{"formula": "clean NiAl(110) surface", "case": "ordered monolayer of the thiol C6HF5S (R-SH → RS* + ½ H2, R = pentafluorophenyl)", "xc": "r2SCAN+rVV10 on rev-vdW-DF2 geometries", "remark": "this kind of calculation missed its lab check", "packing density with the lowest energy per molecule (out of 2.89, 3.46 and 4.33) [molecules/nm²]": 3.46}